Q: What does G₀W₀@r2SCAN give for orthorhombic lead metaniobate (PbNb₂O₆) (space group Pbcn) (start: r²SCAN, carriers: holes)?
A: The assured valence-band density of states effective mass in the G0W0 approximation is 2.20 m_0, the G0W0 Fermi surface complexity factor for holes is 1.4 and the assured hole Fermi-surface complexity factor Nv*K* at the G₀W₀ level is 1.4.